r2SCAN+rVV10 gives an ultrathin sheet of S1 Se7 Sn2 Zr2 (space group Cm) (2-layer stack) an E_vac − EF of 6.14 eV. PBEsol predicts that the (001) surface plane of C3 Nb1 Ta2 (space group Immm) (4.7 Å thick) has an E_vac − EF of 4.27 eV. PBE predicts that the (010) surface of PtPdSe2S2 (space group P21/c) (11.1 Å film) (remark: doubtful) has an E_vac − EF of 5.10 eV. vdW-DF-cx predicts that the point defect Pb_{In} (next to 1 In, 1 S and 2 Se) in a sheet of Ga1 In3 S1 Se3 (8.33% Pb doping) has an E_vac − EF of 5.03 eV. PBEsol gives the (100) surface plane of Au1 Co1 Ge1 Si1 (space group Pmn21) (3.6 Å thick) an E_vac − EF of 4.65 eV. Experimentally, CoSi (P213) has a work function of 4.87 eV (polycrystal). PW91 predicts that the (001) surface plane of B20 CoSi (8.8 Å thick) has an E_vac − EF of 4.55 eV. revPBE gives the (100) surface plane of As1 Fe1 Sn1 (space group Pmn21) (7.5 Å thick) (remark: doubtful) an E_vac − EF of 4.05 eV. PBE predicts that the (10-10) surface plane of Mn1 Ni1 Te2 (space group P-3m1) (10.5 Å thick) has an E_vac − EF of 4.69 eV. PBEsol gives a sheet of ZnCoBr4 an E_vac − EF of 5.83 eV. PW91 predicts that the (111) surface plane of AuCu3-type ScIn3 (10.3 Å thick) has an E_vac − EF of 3.87 eV. PBEsol+D3(BJ) predicts that the (100) surface plane of clinocervantite (SbO2) (8.7 Å thick) has an E_vac − EF of 5.57 eV. PBEsol gives the (001) surface plane of Co1 Ir2 (space group C2/c) (8.6 Å thick) an E_vac − EF of 5.51 eV.